Computed values

When an O atom (neighbours Ga at 1.86 Å (which has 4 O), Ga at 1.88 Å (4 O), Ga at 1.88 Å (4 O)) in a-InGaZnO₄ (cooling rate 3 K/ps) (quenched sample no. 3, free of defects) is calculated with DFT (r2SCAN) (remark: not checked against measurements; a learned potential made the glass), the O 1s BE shift (initial state only) vs. mean O BE of the defect-free film is 0.71 eV.